Simulation summary

We ran r2SCAN+rVV10 on Si(nPr)Cl3 adsorbed on Si(100)-(2×1), with one OH and one H on each dimer, and every OH on the same side of the row (coverage 0.85 per nm², intact) (remark: not checked against measurements) and found that its E$_{ads}$ (negative for stable adsorption) is -0.51 eV.